Computed values

compound	symmetry	theory	onset of direct absorption at 1 per μm [eV]	calculated onset above band gap [eV]	onset of direct absorption at 10 per μm [eV]	direct absorption at 589 nm [per μm]	efficiency of an ideal solar cell 0.5 μm thick by direct absorption [%]
lithium hydrogen selenite	P2<sub>1</sub>2<sub>1</sub>2<sub>1</sub>, No. 19	r2SCAN shifted to the HSE06 gap	6.20	0.27	6.24	0.00	0.0